First-principles data

| Compound | Symmetry | Method | Enthalpy of formation [eV per atom] |
|---|---|---|---|
| InB$_{2}$P$_{2}$Sb | P3m1 | vdW-DF3-opt2 | 0.24 |